Q: What does HSEsol give for tetragonal EuPd2Si2 (I4/mmm, no. 139)?
A: The formation energy is -0.88 eV per atom.